Simulation summary

Al at the In position (site 1 of 4) in In4GaP2Sb3 (P1, triclinic) (1 out of 16) was studied in mBEEF (remark: doubtful: it includes the strain energy of another functional's geometry), where its substitution energy E_sub equals -0.45 eV.